{"compound": "amorphous InGaZnO4 with a low mass density of 5.53 g cm⁻³", "system": "O atom (bonded to 1 In and 3 Zn; 3.90 Å from the defect) at an O vacancy (charge +2; the missing O was bonded to 1 Ga and 3 Zn; nearest metals Ga at 2.3 Å, Zn at 2.6 Å, Zn at 3.1 Å, Zn at 3.5 Å and Ga at 3.6 Å)", "method": "r2SCAN meta-GGA", "remark": "not checked against measurements; a learned potential made the glass; without the cell's charged background, about 0.2 eV higher per unit of positive charge; with the core hole its sign may differ", "initial-state O 1s binding-energy shift (relative to its element's mean in the defect-free film) [eV]": 0.30, "initial-state O 1s binding-energy shift (relative to the same atom without the defect) [eV]": -0.11}